First-principles data

| Crystal | Symmetry | System | Theory | Remark | Result |
|---|---|---|---|---|---|
| monoclinic HfO2 | P21/c | S on O's site next to interstitial N | PBE0 | S_O–N_i(+6) may not be converged; S_O–N_i(+5) can rearrange into a lower defect; S_O–N_i(+5) may not be converged; S_O–N_i can rearrange into a lower defect; a level of S_O–N_i may be missing | (+6/+5) defect level above the top of the valence band 1.18 eV |
| 4H-SiC | - | K_Si defect, site 2a: 0 0 0 | r²SCAN with HSE06 band edges | - | (-2/-3) defect level above the top of the valence band 2.63 eV; (-2/-3) defect level below the bottom of the conduction band 0.52 eV |